DFT results

r²SCAN gives monoclinic gadolinium niobate ((001)-plane biaxial strain: +3%) a net moment of 1.17 μB/atom. r²SCAN gives ordered Hf0.5Ti0.5MoO4 (#10) a mean distance from the Mo site to its 6 nearest neighbours of 2.022 Å. rVV10 predicts that BaVMnP2 (I-4m2) (remark: doubtful) has an energy of formation of -0.81 eV/atom. HSE06 gives MgBa2As2 (#72) a computed band gap of 1.31 eV.